Calculated properties

amorphous multicomponent oxide with In, Ga and Zn cations in a mole ratio of 3:2:1, Ga atom (neighbours O at 1.83, 1.85, 1.87 and 1.90 Å; nearest metal In at 3.11 Å; 2.25 Å from the defect) at interstitial H (charge +1; as a hydroxyl; nearest metals Ga at 2.2 Å, Ga at 2.4 Å, Zn at 2.5 Å, In at 3.0 Å and In at 3.0 Å) | LAK ΔSCF on r²SCAN geometries (remark: not checked against measurements; a learned potential made the glass; without the cell's charged background, about 0.2 eV higher per unit of positive charge) | Ga 2p XPS binding energy shift vs. the mean over Ga atoms in the defect-free film 0.64 eV
SiO<sub>2</sub> on (1-100) GaN, Ga atom (bonded to 2 N at 1.89 to 1.94 Å and 1 Ga at 2.46 Å; 2.8 Å from the defect's centre; 1.9 Å into the GaN from the interface) at an N vacancy with added 2 H (charge +3; 0.3 Å into the amorphous SiO2 from the interface) in a stack | r²SCAN ΔSCF on HSE06 geometries (remark: atoms' shifts narrowly missed their lab check; one small model of the interface; atoms move off their sites; the passivant doesn't stay bonded at the defect; a lower structure may be missing; a final state kept from drawing electrons into an empty level) | XPS binding-energy shift of Ga 2p from the same atom's defect-free value 0.81 eV
amorphous multicomponent oxide with In, Ga and Zn cations in a mole ratio of 4:1:1, Ga atom (neighbours O at 1.91, 1.94, 1.97, 1.97 and 1.99 Å; nearest metal Zn at 3.00 Å), non-defective cell, melt-quench realization 5 | r²SCAN ΔSCF (remark: not checked against measurements; a learned potential made the glass) | Ga 2p XPS binding energy shift vs. the mean over Ga atoms in the defect-free film 0.18 eV
amorphous multicomponent oxide with In, Ga and Zn cations in a mole ratio of 1:1:2, Ga atom (neighbours O at 1.82, 1.83, 1.85 and 1.85 Å; nearest metal Zn at 2.99 Å), non-defective cell, melt-quench realization 8 | HSE06 ΔSCF on r²SCAN geometries (remark: not checked against measurements; a learned potential made the glass) | Ga 2p XPS binding energy shift vs. the mean over Ga atoms in the defect-free film -0.28 eV
amorphous Ga-Zn oxide (Ga:Zn = 5:1), Ga atom (neighbours O at 1.85, 1.90 and 1.92 Å; H at 1.53 Å; nearest metal Zn at 2.90 Å; 1.53 Å from the defect) at an O vacancy holding two H (charge +2; as one H on metal and a hydroxyl; the missing O was bonded to 3 Ga; nearest metals Ga at 1.6 Å, Ga at 2.6 Å, Ga at 3.0 Å, Ga at 3.3 Å and Ga at 3.3 Å) | r²SCAN ΔSCF (remark: not checked against measurements; a learned potential made the glass; without the cell's charged background, about 0.2 eV higher per unit of positive charge) | Ga 2p XPS binding energy shift vs. the mean over Ga atoms in the defect-free film 0.21 eV
non-crystalline In-Ga oxide of metal composition In:Ga = 1:2, Ga atom (neighbours O at 1.85, 1.90, 2.04, 2.30 and 2.32 Å; H at 1.62 Å; nearest metal In at 2.96 Å; 1.62 Å from the defect) at interstitial H (charge -1; as H on metal; nearest metals Ga at 1.6 Å, In at 2.1 Å, Ga at 2.8 Å, Ga at 2.8 Å and Ga at 2.8 Å) | r²SCAN ΔSCF (remark: not checked against measurements; a learned potential made the glass; usually not the lowest form at this charge; without the cell's charged background, about 0.2 eV higher per unit of positive charge) | Ga 2p XPS binding energy shift vs. the mean over Ga atoms in the defect-free film -0.20 eV
rutile GeO<sub>2</sub>, (Ga<sub>Ge</sub>–Sb<sub>Ge</sub>) defect complex, charge 0, atom: Ga with 6 O at 1.90 to 1.97 Å, part of the defect | r²SCAN ΔSCF (remark: such values missed their lab check, which had only other elements) | Ga 2p BE shift referenced to the gallium-on-germanium defect with charge -1 0.43 eV | Ga 2p initial-state CLS vs. Ga_Ge (q = -1) 0.43 eV | final-state contribution to the Ga 2p core-level shift relative to Ga on the Ge site in charge state -1 0.00 eV
non-crystalline In-Ga oxide of metal composition In:Ga = 1:5, Ga atom (with a share of the trapped electrons; neighbours O at 1.93, 1.98 and 1.98 Å; nearest metal In at 2.66 Å; 1.83 Å from the defect) at an O vacancy (charge 0; the missing O was bonded to 1 In and 2 Ga; nearest metals In at 1.8 Å, Ga at 1.8 Å, Ga at 3.0 Å, Ga at 3.1 Å and Ga at 3.5 Å) | r²SCAN ΔSCF (remark: not checked against measurements; a learned potential made the glass) | Ga 2p XPS binding energy shift vs. the mean over Ga atoms in the defect-free film -0.02 eV
a-HfO<sub>2</sub>/a-InGaZnO<sub>4</sub> stack, Ga atom (bonded to 4 O at 1.82 to 1.92 Å; 3.4 Å from the defect's centre; 4.1 Å into the amorphous InGaZnO4 from the interface) at an O vacancy (charge +2; 2.4 Å into the amorphous InGaZnO4 from the interface) in a stack | HSE06 ΔSCF (remark: atoms' shifts narrowly missed their lab check; one small model of the interface; includes a wider rearrangement of the stack; atoms move off their sites) | XPS binding-energy shift of Ga 2p from the same atom's defect-free value 0.58 eV
amorphous In-Ga-Zn oxide (In:Ga:Zn = 1:4:1), metal with a share of the trapped electrons at an O vacancy holding one H (charge -1; with two electrons trapped on metals) | r²SCAN ΔSCF (remark: not checked against measurements; a learned potential made the glass; without the cell's charged background, about 0.2 eV higher per unit of positive charge; some sites may ionize in a larger cell; some sites include a lasting rearrangement of the glass; most sites are probably less stable than at charge +1) | avg. ΔBE(Ga 2p) (31 Ga sites, vs. mean Ga BE of the defect-free film) -0.60 eV | lowest Ga 2p binding energy shift among 31 Ga sites with respect to the Ga average in the defect-free film -1.32 eV | highest Ga 2p core-level shift among 31 Ga sites, relative to the mean Ga 2p binding energy of the defect-free film 0.17 eV | Ga 2p ⟨ΔE<sub>b</sub>⟩ over the 23 sites with bonds to 3 O (zero at the mean Ga binding energy of the film without defects) -0.60 eV | Ga 2p ⟨ΔE<sub>b</sub>⟩ over the 4 sites with bonds to 4 O (zero at the mean Ga binding energy of the film without defects) -0.55 eV | avg. ΔBE(In 3d) (11 In sites, vs. mean In BE of the defect-free film) -0.60 eV
non-crystalline In-Ga oxide of metal composition In:Ga = 1:1, Ga atom (with a share of the trapped electrons; neighbours O at 1.90, 1.90, 1.93 and 1.95 Å; nearest metal In at 2.96 Å; 1.85 Å from the defect) at an O vacancy (charge 0; the missing O was bonded to 3 In and 1 Ga; nearest metals In at 1.7 Å, Ga at 1.8 Å, In at 2.2 Å, In at 2.6 Å and Ga at 3.0 Å) | r²SCAN ΔSCF (remark: not checked against measurements; a learned potential made the glass) | Ga 2p XPS binding energy shift vs. the mean over Ga atoms in the defect-free film -0.57 eV
zinc-blende GaP (F-43m), Mg on Ga's site next to a vacancy of Ga, charge -2, atom: Ga with 4 P at 2.35 to 2.66 Å, 3.6 Å from the defect | r²SCAN ΔSCF (remark: such values missed their lab check, which had only other elements; one k-point can split like atoms by about 0.3 eV) | Ga 2p core-level shift relative to the perfect crystal -0.19 eV | initial-state component of the gallium 2p XPS chemical shift, referenced to the defect-free host -0.11 eV | core-hole screening component of the gallium 2p XPS chemical shift vs. the defect-free crystal -0.08 eV